Task: estimate the GFN1-xTB (tight binding) result for CSi3 (C2/m, No. 12).
Answer: frequency of the lowest Γ-point optical mode (negative values denote imaginary frequencies) 93.62 cm⁻¹

Task: estimate the PET-OMAD-S (machine-learned potential) result for SrMoO4 (P2_1/m, No. 11).
Answer: Γ-point frequency of the computational cell's topmost phonon branch 899.5 cm⁻¹